First-principles data

Q: What does HSE06 give for hexagonal Ba2Zn2SiIn [P-6m2, No. 187]?
A: The lowest ω_opt(Γ) (< 0 if imaginary) is 46.31 cm⁻¹.

Task: estimate the HSE06 result for rhombohedral Sc3As2 [R-3m, No. 166].
Answer: lowest ω_opt(Γ) (< 0 if imaginary) -34.80 cm⁻¹

Q: What does PET-OMAD-S (machine-learned potential) give for tetragonal Ta4TiW5 [P4/mmm, No. 123]?
A: The lowest ω_opt(Γ) (< 0 if imaginary) is 35.74 cm⁻¹.

Q: What does r2SCAN give for rhombohedral ZnIn2TiO6 [R3, No. 146] (-4.5% uniaxial strain along [0001], other dimensions held)?
A: The lowest ω_opt(Γ) (< 0 if imaginary) is 130.4 cm⁻¹, the direction-averaged optical dielectric constant is 4.924, the static refractive index n(0) averaged over directions is 2.219 and the birefringence (ne − no) is -0.136.

Task: estimate the MACE-MPA-0 (machine-learned potential) result for tetragonal TiAl2Si [I-4m2, No. 119].
Answer: lowest ω_opt(Γ) (< 0 if imaginary) 175.4 cm⁻¹

Task: estimate the LDA result for Sn3S2Se4 [P-3m1].
Answer: lowest ω_opt(Γ) (< 0 if imaginary) 21.59 cm⁻¹

Task: estimate the HSE06 result for In2P3N5 [I-4m2] (at 2 GPa).
Answer: lowest ω_opt(Γ) (< 0 if imaginary) -447.2 cm⁻¹

Task: estimate the PBEsol result for tetragonal Hf2Pd [I4/mmm, No. 139].
Answer: lowest ω_opt(Γ) (< 0 if imaginary) 116.0 cm⁻¹

Q: What does PET-MAD-S 1.6 (machine-learned potential) give for cubic Tl2CdZnF6 [Fm-3m, No. 225]?
A: The lowest ω_opt(Γ) (< 0 if imaginary) is 38.29 cm⁻¹.

Q: What does PBEsol give for rhombohedral Ba2BiNbO6 [R-3, No. 148]?
A: The lowest ω_opt(Γ) (< 0 if imaginary) is 15.27 cm⁻¹, the direction-averaged optical dielectric constant is 6.057, the static refractive index n(0) averaged over directions is 2.461 and the birefringence (ne − no) is -0.024.

Task: estimate the PET-OMAD-S (machine-learned potential) result for rhombohedral Hf2WSn3 [R-3m, No. 166].
Answer: lowest ω_opt(Γ) (< 0 if imaginary) -71.04 cm⁻¹

Q: What does SevenNet-0 (machine-learned potential) give for tetragonal CoPt8 [I4/mmm, No. 139] (+1.5% biaxial strain in the (001) plane)?
A: The lowest ω_opt(Γ) (< 0 if imaginary) is 38.71 cm⁻¹.